DFT results

rev-vdW-DF2 gives Cu(CF3C(O)CC(CF3)O)(cod) adsorbed on Al-terminated θ-CuAl2(001) (cod: 1,5-cyclooctadiene) (remark: some starts fell apart, so it may be short-lived) a Cu-O bond length within the adsorbate of 2.14 Å, a longest O-C bond length within the adsorbate of 1.51 Å and a longest C-F bond length within the adsorbate of 1.38 Å. rev-vdW-DF2 predicts that CuO(dmap) adsorbed on Cu(111) (dmap: 1-dimethylamino-2-propoxide) has a Cu-O bond length within the adsorbate of 1.82 Å.